Relaxed structures from a DFT study of N on Si's site at the perfect screw dislocation in Si (Fd-3m)

They can include metastable forms and reference structures, such as a clean host or a free molecule. Learned potentials proposed many of the starting structures, and made any amorphous part.

The defect in the dipole's cell (NSi575, charge +1), relaxed in r2SCAN:
576
Lattice="20.3435 -18.8596 1.9249 19.8426 18.8596 -1.9245 0 0 15.3992" pbc="T T T"
Si 28.885 9.806 -0.917
Si 13.28 8.969 -0.694
Si 26.647 9.077 -0.705
Si 13.277 6.612 -0.625
Si 15.498 9.78 -0.558
Si 24.411 13.011 -0.564
Si 17.762 5.873 -0.456
Si 24.429 5.93 -0.503
Si 19.971 9.039 -0.488
Si 22.192 9.846 -0.521
Si 15.496 12.142 -0.538
Si 22.188 12.204 -0.481
Si 17.716 12.938 -0.454
Si 24.455 3.577 -0.364
Si 19.979 6.683 -0.437
Si 22.242 2.765 -0.278
Si 17.796 3.52 -0.311
Si 17.696 15.294 -0.334
Si 19.909 16.107 -0.303
Si 19.848 18.459 -0.064
Si 15.737 0.361 -0.022
Si 39.053 0.39 -0.01
Si 13.573 -0.456 0.054
Si 5.599 0.44 0.08
Si 28.885 0.677 0.283
Si 34.348 3.506 0.302
Si 24.671 -3.468 0.4
Si 13.504 -2.816 0.367
Si 5.488 2.785 0.356
Si 31.98 2.871 0.375
Si 26.901 -2.634 0.537
Si 7.72 3.51 0.608
Si 11.304 -6.027 0.731
Si 11.319 -3.707 0.652
Si 7.71 5.885 0.702
Si 29.141 -6.662 0.833
Si 29.972 6.691 0.937
Si 9.925 6.655 1.049
Si 9.923 9.02 0.967
Si 30.008 9.041 0.969
Si 9.054 -6.693 1.062
Si 31.353 -5.884 1.17
Si 27.722 6.041 1.25
Si 12.158 9.768 1.184
Si 31.336 -3.503 1.255
Si 27.723 3.729 1.322
Si 14.408 5.845 1.347
Si 25.539 9.856 1.266
Si 25.541 12.218 1.315
Si 6.767 -2.668 1.384
Si 12.208 2.676 1.352
Si 16.63 6.644 1.44
Si 23.316 6.712 1.432
Si 16.624 9 1.38
Si 23.313 9.068 1.39
Si 18.843 9.806 1.433
Si 14.366 12.944 1.359
Si 4.547 -3.486 1.5
Si 33.547 -2.721 1.467
Si 14.428 3.486 1.497
Si 21.1 5.904 1.497
Si 18.837 12.162 1.464
Si 21.055 12.968 1.464
Si 10.29 -0.553 1.608
Si 18.919 2.735 1.65
Si 25.554 2.81 1.573
Si 21.131 3.548 1.634
Si 21.031 15.322 1.592
Si 33.423 -0.345 1.713
Si 25.512 0.452 1.849
Si 23.347 -0.376 1.924
Si 2.195 0.419 1.896
Si 12.408 0.351 1.888
Si 18.991 0.384 1.913
Si 35.672 0.381 1.869
Si 16.784 -0.435 1.961
Si 6.682 -0.341 2.026
Si 19.133 -16.12 2.161
Si 21.352 -15.303 2.189
Si 21.281 -3.538 2.211
Si 16.831 -2.789 2.191
Si 35.547 2.719 2.18
Si 21.343 -12.949 2.33
Si 19.086 -6.702 2.341
Si 21.305 -5.892 2.35
Si 14.62 -3.596 2.295
Si 23.493 -2.717 2.257
Si 4.356 3.576 2.277
Si 16.877 -12.216 2.372
Si 23.563 -12.146 2.406
Si 16.866 -9.863 2.429
Si 23.563 -9.787 2.44
Si 19.09 -9.057 2.381
Si 14.627 -5.954 2.426
Si 14.654 -13.015 2.481
Si 25.791 -6.621 2.512
Si 10.156 -2.777 2.519
Si 12.401 -9.107 2.637
Si 25.783 -8.978 2.576
Si 12.415 -6.754 2.639
Si 28.044 -3.483 2.578
Si 31.113 3.504 2.631
Si 28.027 -5.854 2.697
Si 8.819 2.867 2.653
Si 28.815 0.588 2.819
Si 31.13 5.864 2.768
Si 8.715 0.561 2.932
Si 28.883 9.832 2.947
Si 11.058 5.85 3.043
Si 32.502 -6.737 3.091
Si 7.934 -5.873 3.054
Si 7.948 -3.502 3.163
Si 30.247 -2.761 3.215
Si 28.877 2.889 3.152
Si 11.066 3.483 3.185
Si 13.282 6.636 3.23
Si 26.63 6.748 3.22
Si 13.274 9 3.158
Si 26.647 9.097 3.184
Si 15.501 9.782 3.281
Si 22.186 9.841 3.327
Si 15.496 12.138 3.289
Si 24.406 13.002 3.276
Si 34.691 -3.545 3.386
Si 17.753 5.871 3.393
Si 24.42 5.943 3.365
Si 19.973 6.679 3.41
Si 19.966 9.035 3.36
Si 22.184 12.198 3.367
Si 17.715 12.94 3.391
Si 36.914 -2.773 3.522
Si 3.397 -2.717 3.478
Si 15.567 2.697 3.48
Si 17.782 3.514 3.535
Si 24.45 3.59 3.497
Si 17.697 15.296 3.505
Si 19.908 16.107 3.544
Si 22.244 2.772 3.586
Si 36.864 -0.419 3.74
Si 26.777 -0.33 3.716
Si 3.247 -0.377 3.808
Si 15.609 0.354 3.836
Si 22.298 0.421 3.839
Si 32.491 0.376 3.824
Si 39.074 0.39 3.808
Si 19.842 18.457 3.796
Si 13.384 -0.462 3.936
Si 20.107 -0.401 3.865
Si 5.412 0.435 3.894
Si 22.486 -16.092 4.085
Si 17.958 -15.339 4.093
Si 17.953 -3.57 4.131
Si 20.165 -2.753 4.108
Si 30.383 -0.54 4.131
Si 24.636 -3.483 4.243
Si 13.492 -2.808 4.214
Si 5.477 2.794 4.199
Si 34.503 3.494 4.226
Si 17.995 -12.987 4.273
Si 24.685 -12.93 4.332
Si 20.219 -12.181 4.263
Si 20.213 -9.823 4.308
Si 22.438 -9.017 4.349
Si 15.754 -6.728 4.339
Si 22.435 -6.657 4.299
Si 17.972 -5.925 4.261
Si 15.752 -9.084 4.372
Si 24.659 -5.847 4.393
Si 26.856 -2.659 4.356
Si 32.296 2.678 4.431
Si 13.521 -12.239 4.455
Si 26.908 -12.149 4.504
Si 13.533 -9.888 4.517
Si 26.907 -9.793 4.517
Si 11.261 -3.532 4.465
Si 7.661 3.685 4.49
Si 11.265 -5.908 4.566
Si 7.668 6.004 4.567
Si 29.143 -6.683 4.686
Si 29.137 -9.042 4.762
Si 30.01 6.654 4.759
Si 9.925 9.024 4.818
Si 30.017 9.018 4.811
Si 9.049 -6.665 4.928
Si 9.92 6.666 4.894
Si 31.396 -6.021 5.006
Si 31.411 -3.701 5.074
Si 27.79 5.898 5.08
Si 12.155 9.773 5.062
Si 25.519 9.888 5.122
Si 6.774 -2.699 5.206
Si 12.219 2.648 5.233
Si 27.797 3.525 5.192
Si 14.407 5.834 5.195
Si 16.621 9.008 5.232
Si 23.304 9.074 5.245
Si 25.525 12.238 5.173
Si 14.391 12.879 5.218
Si 4.551 -3.501 5.338
Si 33.597 -2.816 5.343
Si 16.628 6.646 5.293
Si 23.301 6.718 5.289
Si 18.845 9.807 5.283
Si 18.839 12.165 5.312
Si 21.06 12.973 5.313
Si 25.573 2.79 5.423
Si 14.439 3.47 5.353
Si 21.088 5.91 5.35
Si 21.038 15.33 5.439
Si 8.694 0.53 5.454
Si 18.908 2.738 5.497
Si 21.117 3.555 5.485
Si 33.676 -0.46 5.637
Si 6.574 -0.373 5.731
Si 18.973 0.386 5.738
Si 25.69 0.444 5.666
Si 35.837 0.358 5.736
Si 16.783 -0.435 5.764
Si 23.465 -0.372 5.768
Si 2.204 0.416 5.788
Si 12.305 0.321 5.883
Si 19.13 -16.12 5.976
Si 21.354 -15.312 6.021
Si 16.827 -2.785 6.032
Si 14.616 -3.595 6.142
Si 21.289 -3.53 6.067
Si 23.505 -2.714 6.116
Si 35.691 2.699 6.058
Si 4.361 3.573 6.125
Si 21.349 -12.958 6.174
Si 16.876 -12.21 6.226
Si 19.097 -9.05 6.235
Si 19.092 -6.694 6.195
Si 21.312 -5.886 6.203
Si 14.654 -13.012 6.334
Si 23.569 -12.156 6.254
Si 16.875 -9.854 6.282
Si 23.561 -9.799 6.288
Si 14.631 -5.95 6.269
Si 25.788 -9.016 6.419
Si 12.408 -6.732 6.446
Si 25.782 -6.653 6.355
Si 28.005 -3.501 6.398
Si 8.822 2.754 6.36
Si 12.403 -9.088 6.463
Si 28.007 -5.869 6.539
Si 10.166 -2.886 6.512
Si 31.124 3.479 6.51
Si 30.357 -0.581 6.647
Si 31.14 5.85 6.622
Si 10.27 -0.58 6.786
Si 28.885 9.817 6.784
Si 7.915 -5.86 6.917
Si 30.255 -2.89 6.916
Si 11.04 5.846 6.886
Si 32.501 -6.733 6.991
Si 7.917 -3.496 7.045
Si 11.03 3.477 7.007
Si 26.644 6.734 7
Si 13.28 8.966 7.007
Si 26.649 9.082 6.996
Si 28.913 2.765 7.128
Si 13.277 6.61 7.076
Si 15.5 9.772 7.147
Si 24.407 13.017 7.141
Si 34.738 -3.642 7.233
Si 17.759 5.88 7.247
Si 24.431 5.931 7.198
Si 19.968 9.042 7.215
Si 22.189 9.849 7.184
Si 15.502 12.13 7.169
Si 22.184 12.207 7.223
Si 17.721 12.929 7.249
Si 3.414 -2.718 7.323
Si 15.588 2.707 7.344
Si 24.447 3.577 7.337
Si 19.976 6.685 7.267
Si 36.935 -2.803 7.381
Si 22.238 2.768 7.427
Si 17.8 3.525 7.396
Si 17.706 15.282 7.368
Si 19.915 16.102 7.4
Si 32.408 0.29 7.519
Si 36.91 -0.455 7.628
Si 22.291 0.415 7.645
Si 19.861 18.453 7.638
Si 3.374 -0.375 7.669
Si 20.084 -0.402 7.693
Si 26.662 -0.373 7.711
Si 15.74 0.364 7.679
Si 39.091 0.379 7.678
Si 13.575 -0.453 7.756
Si 5.6 0.437 7.779
Si 22.492 -16.091 7.928
Si 18.052 -15.335 7.957
Si 17.944 -3.564 7.978
Si 20.155 -2.753 7.955
Si 28.781 0.533 7.985
Si 34.571 3.481 8.049
Si 18.015 -12.984 8.118
Si 20.232 -12.177 8.109
Si 22.435 -6.663 8.15
Si 17.966 -5.921 8.111
Si 24.642 -3.505 8.096
Si 13.506 -2.813 8.067
Si 5.483 2.783 8.051
Si 24.687 -12.931 8.191
Si 20.221 -9.822 8.157
Si 15.751 -9.081 8.223
Si 22.442 -9.019 8.198
Si 15.746 -6.724 8.191
Si 24.658 -5.863 8.241
Si 26.864 -2.698 8.233
Si 13.523 -12.225 8.304
Si 32.384 2.593 8.257
Si 7.715 3.509 8.305
Si 26.902 -12.131 8.403
Si 13.523 -9.862 8.365
Si 26.903 -9.78 8.394
Si 11.306 -6.022 8.433
Si 11.32 -3.703 8.353
Si 7.708 5.884 8.402
Si 29.138 -6.676 8.531
Si 29.139 -9.039 8.614
Si 30.007 6.674 8.605
Si 9.921 9.018 8.669
Si 30.021 9.03 8.662
Si 9.054 -6.684 8.768
Si 9.923 6.653 8.75
Si 31.354 -5.915 8.871
Si 27.755 6.012 8.912
Si 12.157 9.76 8.889
Si 31.354 -3.544 8.952
Si 27.751 3.693 8.995
Si 14.406 5.845 9.05
Si 25.541 9.856 8.965
Si 25.541 12.218 9.016
Si 6.766 -2.672 9.091
Si 12.204 2.676 9.054
Si 16.628 6.646 9.146
Si 23.32 6.708 9.132
Si 16.621 9.003 9.09
Si 23.315 9.066 9.092
Si 18.842 9.807 9.138
Si 14.377 12.908 9.087
Si 4.542 -3.482 9.204
Si 33.618 -2.908 9.152
Si 14.426 3.486 9.199
Si 21.102 5.904 9.199
Si 18.835 12.162 9.173
Si 21.053 12.969 9.169
Si 10.288 -0.554 9.309
Si 25.571 2.795 9.265
Si 21.148 3.548 9.349
Si 21.028 15.322 9.301
Si 33.57 -0.597 9.359
Si 18.931 2.738 9.358
Si 35.748 0.322 9.55
Si 23.338 -0.382 9.628
Si 2.205 0.416 9.598
Si 12.407 0.351 9.589
Si 18.996 0.386 9.616
Si 25.503 0.434 9.551
Si 16.788 -0.431 9.663
Si 6.678 -0.343 9.73
Si 19.207 -16.129 9.826
Si 35.791 2.673 9.841
Si 21.401 -15.302 9.875
Si 21.279 -3.54 9.913
Si 16.835 -2.785 9.893
Si 21.348 -12.949 10.028
Si 19.088 -6.7 10.042
Si 14.622 -3.591 9.998
Si 23.489 -2.724 9.957
Si 4.363 3.575 9.982
Si 16.888 -12.219 10.072
Si 23.566 -12.146 10.106
Si 16.875 -9.861 10.13
Si 23.563 -9.789 10.14
Si 19.097 -9.056 10.084
Si 14.632 -5.946 10.129
Si 21.306 -5.894 10.051
Si 14.665 -13.021 10.168
Si 25.787 -6.628 10.212
Si 10.155 -2.779 10.222
Si 12.411 -9.092 10.339
Si 25.783 -8.983 10.277
Si 12.417 -6.744 10.344
Si 28.037 -3.498 10.271
Si 31.056 3.545 10.301
Si 28.024 -5.866 10.396
Si 8.812 2.867 10.354
Si 28.798 0.552 10.493
Si 31.154 5.88 10.471
Si 8.712 0.561 10.634
Si 11.056 5.85 10.744
Si 28.905 9.781 10.665
Si 32.504 -6.748 10.8
Si 7.939 -5.885 10.767
Si 7.949 -3.51 10.87
Si 30.249 -2.783 10.896
Si 28.869 2.844 10.851
Si 11.06 3.482 10.885
Si 13.28 6.635 10.933
Si 26.647 6.729 10.886
Si 13.273 8.998 10.865
Si 26.656 9.08 10.872
Si 15.499 9.781 10.999
Si 22.188 9.839 11.027
Si 15.494 12.138 11.024
Si 24.406 13 10.977
Si 34.713 -3.595 11.128
Si 17.754 5.868 11.095
Si 24.436 5.931 11.057
Si 19.974 6.677 11.111
Si 19.967 9.033 11.062
Si 22.184 12.197 11.069
Si 17.713 12.94 11.103
Si 36.927 -2.795 11.232
Si 3.394 -2.716 11.185
Si 15.566 2.695 11.181
Si 17.783 3.511 11.237
Si 24.51 3.579 11.216
Si 17.692 15.297 11.228
Si 32.707 2.442 11.339
Si 22.284 2.77 11.299
Si 19.904 16.108 11.257
Si 26.772 -0.341 11.422
Si 32.573 0.146 11.356
Si 3.243 -0.377 11.517
Si 36.892 -0.442 11.453
Si 15.608 0.352 11.537
Si 22.306 0.418 11.548
Si 39.093 0.382 11.516
Si 19.832 18.457 11.518
Si 13.382 -0.464 11.638
Si 20.112 -0.401 11.57
Si 5.409 0.435 11.6
Si 22.497 -16.094 11.791
Si 18.125 -15.344 11.787
Si 17.955 -3.57 11.833
Si 20.168 -2.753 11.811
Si 30.389 -0.552 11.781
Si 34.692 3.497 11.805
Si 24.636 -3.486 11.943
Si 13.49 -2.811 11.917
Si 5.473 2.794 11.908
Si 18.008 -12.992 11.975
Si 24.687 -12.93 12.034
Si 20.228 -12.178 11.967
Si 20.219 -9.821 12.011
Si 15.754 -6.73 12.041
Si 22.436 -6.657 12.001
Si 17.973 -5.926 11.963
Si 13.544 -12.243 12.145
Si 15.755 -9.088 12.073
Si 22.442 -9.016 12.052
Si 24.659 -5.848 12.094
Si 26.857 -2.667 12.054
Si 26.909 -12.148 12.206
Si 13.535 -9.891 12.217
Si 26.908 -9.792 12.219
Si 11.258 -3.537 12.169
Si 7.658 3.685 12.195
Si 11.265 -5.914 12.272
Si 7.668 6.005 12.269
Si 29.142 -6.679 12.39
Si 29.137 -9.039 12.464
Si 30.034 6.535 12.532
Si 30.036 8.939 12.544
Si 9.926 9.029 12.52
Si 9.059 -6.7 12.637
Si 9.92 6.669 12.595
Si 31.394 -6.016 12.709
Si 31.401 -3.693 12.777
Si 27.779 5.903 12.765
Si 12.154 9.782 12.765
Si 25.525 9.875 12.813
Si 6.774 -2.7 12.907
Si 12.215 2.647 12.931
Si 27.907 3.55 12.934
Si 14.407 5.832 12.896
Si 16.623 9.001 12.937
Si 23.308 9.068 12.94
Si 25.529 12.227 12.867
Si 14.37 12.931 12.935
Si 4.551 -3.502 13.041
Si 33.579 -2.79 13.048
Si 21.094 5.906 13.046
Si 16.629 6.641 12.995
Si 23.31 6.711 12.98
Si 18.845 9.806 12.985
Si 18.84 12.164 13.017
Si 21.061 12.972 13.015
Si 14.435 3.469 13.051
Si 21.039 15.329 13.144
Si 8.693 0.53 13.155
Si 18.913 2.733 13.194
Si 25.656 2.793 13.159
Si 21.125 3.551 13.181
Si 33.654 -0.409 13.344
Si 6.574 -0.374 13.434
Si 18.971 0.381 13.439
Si 35.83 0.359 13.425
Si 25.716 0.451 13.381
Si 16.78 -0.44 13.465
Si 23.482 -0.366 13.475
Si 2.196 0.416 13.5
Si 12.303 0.321 13.582
Si 19.173 -16.129 13.716
Si 21.383 -15.313 13.744
Si 16.823 -2.792 13.733
Si 14.613 -3.605 13.843
Si 21.296 -3.527 13.769
Si 23.516 -2.708 13.819
Si 35.634 2.689 13.78
Si 4.358 3.575 13.84
Si 21.354 -12.957 13.879
Si 16.87 -12.222 13.932
Si 19.093 -9.054 13.938
Si 19.091 -6.697 13.897
Si 21.313 -5.884 13.905
Si 14.638 -13.03 14.038
Si 23.573 -12.153 13.957
Si 16.868 -9.865 13.984
Si 23.565 -9.796 13.99
Si 14.625 -5.964 13.971
Si 25.791 -9.011 14.122
Si 12.403 -6.752 14.15
Si 25.785 -6.647 14.057
Si 28.003 -3.487 14.099
Si 8.823 2.754 14.061
Si 12.397 -9.115 14.168
Si 28.007 -5.857 14.242
Si 10.165 -2.887 14.212
Si 30.349 -0.55 14.301
Si 10.269 -0.581 14.485
Si 31.005 5.565 14.473
Si 7.918 -5.869 14.612
Si 30.244 -2.858 14.61
Si 11.041 5.847 14.586
Si 32.496 -6.721 14.696
Si 7.918 -3.502 14.741
Si 11.031 3.478 14.707
Si 26.642 6.731 14.706
N 30.773 3.789 14.808
Si 29.114 3.019 14.916
Si 34.694 -3.567 14.973
Si 3.414 -2.719 15.024
Si 15.585 2.704 15.038
Si 36.91 -2.777 15.091
Si 32.32 0.488 15.138
Si 22.291 0.411 15.345
Si 3.373 -0.376 15.373
Si 20.082 -0.409 15.393
Si 36.861 -0.426 15.355
Si 26.742 -0.278 15.419
Si 22.489 -16.091 15.658
Si 18.013 -15.337 15.663
Si 17.935 -3.581 15.678
Si 20.149 -2.762 15.654
Si 18.009 -12.984 15.824
Si 20.23 -12.177 15.809
Si 17.947 -5.944 15.811
Si 24.689 -12.929 15.894
Si 20.223 -9.819 15.858
Si 15.707 -9.139 15.925
Si 22.446 -9.01 15.898
Si 15.722 -6.765 15.891
Si 22.447 -6.649 15.851
Si 24.673 -5.837 15.941
Si 13.412 -12.374 16.032
Si 26.904 -12.127 16.104
Si 13.463 -9.962 16.064
Si 26.907 -9.775 16.096
Si 29.142 -9.028 16.314
